Calculated properties

HSEsol predicts that Sn on Hf's site next to Sn on Hf's site in monoclinic HfO2 [P21/c] (in its lowest form at each charge) (remark: not checked against measurements) has a lowest principal value of the defect elastic dipole, q = -2, Fermi energy at the valence-band maximum (expansion positive) of 14.3 eV, an intermediate principal value of the force dipole tensor (elastic dipole, positive for dilation of the crystal) in the -2 charge state, EF at the valence band top of 20.1 eV and a maximum principal elastic dipole, charge -2, EF − E_VBM = 0 (positive for expansion) of 32.4 eV. r2SCAN with half a core hole gives an O atom (neighbours Ga at 1.89 Å (which has 4 O), Ga at 1.90 Å (5 O), In at 2.33 Å (6 O), In at 2.48 Å (6 O)) in amorphous multicomponent oxide with In, Ga and Zn cations in a mole ratio of 2:1:2 (no defects, quench #7, broadening = 1 eV, energy calibrated to expt. ZnO peak) (remark: not checked against measurements; a learned potential made the glass) a maximum cross-section σ_max of the 1st of 2 O K-edge absorption peaks of 1.33 Mb and a σ_abs at O K-edge peak 2 of 2 of 1.13 Mb. DD-PBE0 on HSE06 geometries predicts that an iron-for-magnesium substitution (Fe(Mg)) in Mg1 O1 (charge -1, spin 3/2, about D2h symmetry) has a net spin magnetization summed over all Fe sites of 2.87 electrons, a net spin magnetization summed over all Mg sites of -0.01 electrons and a net spin magnetization summed over all O sites of 0.14 electrons. DFT-PBEsol predicts that intergranular diffusion of Mo along the Σ9 (221)[1-10] symmetric tilt boundary in fcc Rh (remark: the same calculation in r2SCAN missed its lab check) has a relative energy of substitutional Mo, referenced to the most stable Mo state there of 0.00 eV, an excess energy of the Mo_Rh–V_Rh defect complex over the most favorable Mo state there of 1.60 eV and an energy of the Mo interstitial/interstitialcy relative to the lowest-energy Mo configuration there of 2.25 eV. ωB97X-D3(BJ) predicts that the prereaction complex for gas-phase formation of MoO2(CH3CH2O)Cl and HCl from MoO2Cl2 and CH3CH2OH by protonolysis (singlet state) has a distance between the H and Cl atoms that become bonded in the reaction of 2.57 Å and a Mayer bond order for the hydrogen–chlorine bond established in the course of the reaction of 0.00. r2SCAN+rVV10 gives a parallel bilayer of CdI2-type ZnBr2 on ZrS2 with its upper layer shifted 5/12 of the cell's long diagonal from AbC CaB stacking (stacking written bottom to top (capitals = anions), both layers on one strained lattice, AbC AbC at 1/3) (remark: not checked against measurements) a relative energy with respect to AbC AbC stacking of 7.96 meV per unit cell, an interlayer spacing d (between the facing atomic planes) of 3.208 Å and a dipole potential step (upper vacuum relative to lower vacuum) of 86.9 mV. DFT (r2SCAN) predicts that a Ga atom (with a share of the trapped electrons; neighbours O at 1.89, 1.91 and 2.00 Å; nearest metal Ga at 2.46 Å; 2.48 Å from the defect) at interstitial H (charge -1; as a hydroxyl; nearest metals Ga at 2.5 Å, Ga at 2.6 Å, Ga at 3.1 Å, Ga at 3.1 Å and Ga at 3.2 Å) in Ga2O3 (amorphous) (remark: a learned potential made the glass; metals trap two of the electrons; includes a lasting rearrangement of the glass) has an increase in s-electron count within the atomic sphere relative to the same atom without the defect of 0.08. HSE06 on r2SCAN geometries predicts that rhodium interstitial in amorphous ZnSnO3 (cell average, taking the minimum-energy configuration from each cell) (remark: not checked against measurements; a learned potential made the glass; charge or spin leaves the guest in some cells; an electronic state is unsure; a charge between them is left out, as it didn't stay on the guest) has an ε(+3/−1) − Ev of 2.40 eV.